First-principles data

Formula & Case & Theory & Remark & Result & observed \\
\hline
rutile-type MnF2 & - & PBEsol & without LO-TO splitting & highest Γ-point phonon frequency 458 cm-1 & highest zone-centre phonon = 476 cm⁻¹ (rutile, single crystal, 298 K, B2g, highest Raman-active mode; infrared modes not listed, Raman scattering) \\
Ti2GaN MAX phase & uniaxial strain ∥ [1-100]: -0.8% & r²SCAN & - & average Poisson strain 0.178 % & - \\